Simulation summary

We ran LDA on LiVPtCd [F-43m] (remark: without LO-TO splitting) and found that its highest Γ-point phonon frequency is 406 1/cm.
We ran SevenNet-l3i5 (machine-learned potential) on ordered HgSe0.2Te0.8 [I-4m2] (remark: without LO-TO splitting) and found that its highest Γ-point phonon frequency is 134 1/cm.
We ran PBEsol on Ca3Al3Sn2NbO14 [P321] (remark: without LO-TO splitting) and found that its highest Γ-point phonon frequency is 794 1/cm.
We ran rVV10 on Zr2S3Se [Fmm2] (remark: without LO-TO splitting) and found that its highest Γ-point phonon frequency is 296 1/cm.
When Fe6CoNi5 [P2/m] is calculated with PET-OMat-S (machine-learned potential) (remark: without LO-TO splitting), the highest Γ-point phonon frequency is 284 1/cm.
We ran PET-OMat-S (machine-learned potential) on Ag7Cu2Sn3 [P3m1] (remark: without LO-TO splitting) and found that its highest Γ-point phonon frequency is 183 1/cm.
When CuGaTi2O6 [R3] is calculated with MACE-MPA-0 (machine-learned potential) (remark: without LO-TO splitting), the highest Γ-point phonon frequency is 647 1/cm.
We ran MACE-MPA-0 (machine-learned potential) on ZrNi2Si3 [I4/mmm] (remark: without LO-TO splitting) and found that its highest Γ-point phonon frequency is 432 1/cm.